{"compound": "MgZn3O4", "space_group": "Cm, No. 8", "method": "r²SCANh", "static k value": 8}